First-principles data

Ni2Cu3 (100) surface [C2/m], 10.8 Å thick film / PBEsol (remark: doubtful) / density of states within about 0.2 eV of the Fermi level: 0.955 states/eV per atom
MgZnSiGeO6 [R3], neutral Ge-site vacancy, periodic cell with 40 atoms / PBE+D3 / net spin moment of the cell: 4 μB / largest spin moment on one atom: 0.331 μB
β-tin Si [I41/amd], (110) surface, 16.9 Å film / PET-OMat-S (machine-learned potential) / surface energy: 1.08 J/m² [lab value: Si (Fd-3m): surface energy 1.81 J/m² (single crystal, (110) face, double cantilever beam)]
NbWMo2S8 [Pmm2] / rev-vdW-DF2 (remark: doubtful) / density of states within about 0.4 eV of the Fermi level: 0.245 states/eV per atom
InGa3Al2N6 [P-4m2], Zn-for-In substitution, substitution level 1/4 / PBEsol (remark: doubtful) / net spin moment of the cell: 0.336 μB / largest spin moment on one atom: 0.063 μB
AlBNSb [R3m], (11-20) surface, 10.2 Å film / LDA (remark: doubtful: it includes the strain energy of another functional's geometry) / surface energy: 0.59 J/m²
Ga4Sc3AlP8 [Fmm2] / PBE (remark: doubtful: it includes the strain energy of another functional's geometry) / energy of mixing from GaAlP2 and GaScP2 in the P-4m2 structure: 16.81 meV/atom
Al2Ga4Se5S, sheet / PW91 (remark: doubtful: it includes the strain energy of another functional's geometry) / energy of mixing from Al6Se5S and Ga6Se5S as such sheets: -12.23 meV/atom
InGaSe2 [R3m], neutral In-site vacancy, periodic cell with 28 atoms / PBE+D3(BJ) (remark: doubtful: the moment doesn't fit the electron count, so bands are partly filled on this k-mesh) / net spin moment of the cell: 0.554 μB / largest spin moment on one atom: 0.064 μB
BaSrZrSnO6 [Pmmm] / r2SCAN (remark: doubtful) / hole mass (harmonic mean over directions): 1.195 m_e
Ti3Sn [Cmcm], (001) surface, 4.7 Å film / PBE / mean distance to the nearest neighbour: 2.743 Å / distance between the film's outermost nuclei: 3.024 Å / shortest distance between two atoms: 2.677 Å
CdHg2Zn3Se6 (010) surface [Cm], 19.0 Å thick film / PBE+D3(BJ)+U (remark: doubtful: it includes the strain energy of another functional's geometry) / surface energy: 0.36 J/m²